We ran DFT (PBEsol) on AuBiNiSbSr [P4/nmm] and found that its reflectance at 589 nm is 46.10 %, its extinction coefficient at 589 nm is 2.518, its refractive index at 193 nm is 1.229 and its extinction coefficient at 193 nm is 1.959.
We ran revTPSS on Pd5SeY [P4/mmm] and found that its reflectance at 589 nm is 53.97 %, its refractive index at 193 nm is 1.363 and its extinction coefficient at 193 nm is 1.649.
We ran AM05 on PSbTi2 [P63/mmc] (uniaxial strain ∥ [11-20]: +2%) and found that its reflectance at 589 nm is 43.27 %, its refractive index at 589 nm is 3.521, its extinction coefficient at 589 nm is 2.095, its refractive index at 193 nm is 1.273 and its extinction coefficient at 193 nm is 2.377.
When Ba2La2O5 [P21/c] is calculated with HSE06+BSE, the reflectance at 589 nm is 12.29 % and the refractive index at 589 nm is 2.080.
When Cl3Ge [R-3] (under 2 GPa) is calculated with GW (G₀W₀@HSE06) (remark: doubtful: the result may owe much to the strain of another method's geometry), the reflectance at 589 nm is 7.438 %, the refractive index at 589 nm is 1.750, the refractive index at 193 nm is 2.098 and the extinction coefficient at 193 nm is 0.000.
When Al5CoMn4 [P4/mmm] ((001) in-plane biaxial strain of +1%) is calculated with DFT (PBEsol), the reflectance at 589 nm is 50.01 %, the refractive index at 589 nm is 2.470, the extinction coefficient at 589 nm is 2.779, the refractive index at 193 nm is 2.327 and the extinction coefficient at 193 nm is 2.534.
When Mn3MoO6 [R-3] is calculated with DFT (r2SCAN) (remark: doubtful: two programs disagree under PBEsol), the reflectance at 589 nm is 10.47 %, the refractive index at 589 nm is 1.684, the extinction coefficient at 589 nm is 0.566 and the extinction coefficient at 193 nm is 1.156.
When GdPtPO [P4/nmm] is calculated with DFT (r2SCAN), the reflectance at 589 nm is 17.86 %, the refractive index at 589 nm is 2.388, the extinction coefficient at 589 nm is 0.390, the refractive index at 193 nm is 2.208 and the extinction coefficient at 193 nm is 1.312.
We ran DFT (PBEsol) on V2Ag5 [I4/mmm] (on the lattice of Ti2Ag5) and found that its reflectance at 589 nm is 65.24 %, its refractive index at 589 nm is 2.201, its extinction coefficient at 589 nm is 3.883, its refractive index at 193 nm is 0.871 and its extinction coefficient at 193 nm is 1.665.
When Ga3InPSb3 [P3m1] is calculated with DFT (r2SCAN), the reflectance at 589 nm is 38.77 %, the refractive index at 589 nm is 4.194, the extinction coefficient at 589 nm is 0.649, the refractive index at 193 nm is 0.989 and the extinction coefficient at 193 nm is 2.385.
When Al3NiPt2 [P-4m2] is calculated with DFT (PBEsol), the reflectance at 589 nm is 64.65 %, the refractive index at 589 nm is 2.402, the extinction coefficient at 589 nm is 3.950, the refractive index at 193 nm is 1.015 and the extinction coefficient at 193 nm is 1.821.
We ran DFT (PBEsol) on Cu8V [I4/mmm] and found that its reflectance at 589 nm is 61.30 %, its refractive index at 589 nm is 2.971, its extinction coefficient at 589 nm is 3.865, its refractive index at 193 nm is 1.042 and its extinction coefficient at 193 nm is 1.892.
We ran DFT (r2SCAN) on CoNb5Ta4 [P4/mmm] (cell parameters taken from Nb5Mo4Co) and found that its reflectance at 589 nm is 65.57 %, its refractive index at 589 nm is 2.460, its extinction coefficient at 589 nm is 4.075, its refractive index at 193 nm is 1.474 and its extinction coefficient at 193 nm is 3.300.
When Al6Pt5 [Immm] is calculated with MS1, the reflectance at 589 nm is 57.39 %, the refractive index at 589 nm is 2.305, the extinction coefficient at 589 nm is 3.273, the refractive index at 193 nm is 2.012 and the extinction coefficient at 193 nm is 1.697.
When Sc2Cu2Ga [P4/mbm] is calculated with DFT (PBEsol), the reflectance at 589 nm is 53.89 %, the refractive index at 589 nm is 2.865, the extinction coefficient at 589 nm is 3.149, the refractive index at 193 nm is 1.240 and the extinction coefficient at 193 nm is 1.887.
When Nb2Ni5Pd5 [Pmmm] is calculated with DFT (PBEsol), the reflectance at 589 nm is 63.81 %, the refractive index at 589 nm is 4.249, the extinction coefficient at 589 nm is 4.406, the refractive index at 193 nm is 1.027 and the extinction coefficient at 193 nm is 2.073.